According to r2SCAN, intermetallic Zr2Co(110) (space group I4/mcm) (terminated by half a layer of Zr, with Zr beneath) has an azimuthally averaged tensile surface stress of 1.8 N/m.
According to r2SCAN, intermetallic La2Cu2In(100) (space group P4/mbm) (terminated by half a layer of In, with Cu beneath) has an azimuthally averaged tensile surface stress of 0.7 N/m.
At the r2SCAN+rVV10 level, S3 Se1 Sr4(31-1) (space group C2/m) (S3 Se1 Sr4-terminated, with S3 Se1 Sr4 beneath) shows an azimuthally averaged tensile surface stress of 0.9 N/m.
According to r2SCAN, a (111)-oriented surface of neodymium rhodium carbide NdRh3C (space group Pm-3m) (terminated by half a layer of C, with NdRh3 beneath) has an azimuthally averaged tensile surface stress of 2.1 N/m.